| Formula | Symmetry | Theory | Overpotential for the oxygen evolution reaction (OER) [V] | Reaction Gibbs energy ΔG of the OH-to-O step [eV] | Gibbs free energy of OH adsorption [eV] | Distance of the descriptor ΔG(*O) − ΔG(*OH) from 1.6 eV [eV] |
|---|---|---|---|---|---|---|
| Mn2GeO4 | Pnma | r2SCAN+U | 0.60 | 1.39 | 0.53 | 0.21 |